Calculated properties

Task: estimate the DFT-r2SCAN result for HfTe4 [P4/mcc].
Answer: net spin moment 0.00 μ_B/atom

Q: What does DFT-r2SCAN give for AlSiO3 [P-31m]?
A: The net spin moment is 0.00 μ_B/atom.

Q: What does DFT-r2SCAN give for HgIn4Te3 [P2/c]?
A: The net spin moment is 0.00 μ_B/atom.

Task: estimate the DFT-r2SCAN result for PaZrTc2 [P21/m].
Answer: net spin moment 0.00 μ_B/atom

Q: What does DFT-HSE06 give for Ag3Mo3O9(AsO4) [R-3m]?
A: The net spin moment is 0.00 μ_B/atom.

Task: estimate the r2SCAN+U result for Gd3FeO6 [Cmc21] (remark: the magnetic order is undecided).
Answer: net spin moment 0.90 μ_B/atom

Task: estimate the DFT-HSE06 result for Ca2Bi2Se5 [P-3m1].
Answer: net spin moment 0.00 μ_B/atom

Q: What does r2SCAN+U give for CaV3O8 [C2/m] (remark: the magnetic order is undecided)?
A: The net spin moment is 0.08 μ_B/atom.

Q: What does DFT-r2SCAN give for BaCa2RhO5 [Immm]?
A: The net spin moment is 0.00 μ_B/atom.

Q: What does DFT-r2SCAN give for ScTa5C5 [C2/m]?
A: The net spin moment is 0.00 μ_B/atom.

Q: What does DFT-r2SCAN give for Pd5AgP [P4/mmm]?
A: The net spin moment is 0.00 μ_B/atom.

Task: estimate the DFT-r2SCAN result for La(CN2)F [Cmcm].
Answer: net spin moment 0.00 μ_B/atom

Task: estimate the DFT-r2SCAN result for TaPd2 [Immm].
Answer: net spin moment 0.00 μ_B/atom

Task: estimate the r2SCAN+rVV10 result for LiCrBr4 [P2/c] (remark: the magnetic order is undecided).
Answer: net spin moment 0.50 μ_B/atom

Task: estimate the DFT-r2SCAN result for Y2Ru5Ga9 [I4/mmm].
Answer: net spin moment 0.00 μ_B/atom

Q: What does DFT-r2SCAN give for Ba2Ir3O8 [R-3m] (remark: the magnetic order is undecided)?
A: The net spin moment is 0.00 μ_B/atom.